Simulation summary

## (01-12)-oriented Ca$_9$Bi$_3$N$_2$ surface (space group #164)
DFT (r2SCAN) results
work function: 2.9 eV

## (1 1 2)-oriented anhydrous magnesium sulfate surface (space group #63)
r²SCAN+rVV10 results
ionization potential: 8.3 eV

## GdBiTe (space group #129)
DFT (r2SCAN) results
remark: without scattering by electrons or spins; metallic, and in good metals electrons carry most of the heat; the lattice part leaves out scattering by electrons, so may be too high
lattice thermal conductivity along a at 300 K by the Boltzmann equation in r2SCAN: 5.48 W/(m K)
lattice thermal conductivity along b at 300 K by the Boltzmann equation in r2SCAN: 5.48 W/(m K)
lattice thermal conductivity along c at 300 K by the Boltzmann equation in r2SCAN: 1.56 W/(m K)
mean lattice thermal conductivity with one isotope of each element at 300 K by the Boltzmann equation in r2SCAN: 4.21 W/(m K)
lattice thermal conductivity in its best direction at 300 K by the Boltzmann equation in r2SCAN: 5.48 W/(m K)

## Cu$_2$InGaTe$_4$ (space group #82)
Boltzmann equation in r²SCAN+rVV10 results
share of the lattice thermal conductivity that is tunnelling between modes at 300 K by the Boltzmann equation in r2SCAN: 1.06 %
ratio of the best direction's lattice thermal conductivity to the worst's at 300 K by the Boltzmann equation in r2SCAN: 1.07
lattice thermal conductivity in its worst direction at 300 K by the Boltzmann equation in r2SCAN: 8.17 W/(m K)
mean width of the phonons, as a share of their frequency, in r2SCAN with dispersion forces at 300 K: 1.2 %
mean lattice thermal conductivity at 300 K by the Boltzmann equation in r2SCAN: 8.56 W/(m K)